First-principles data

According to DFT (r2SCAN), La5Y5Sc2 (#12) has a magnetic moment of 0.00 μB per atom.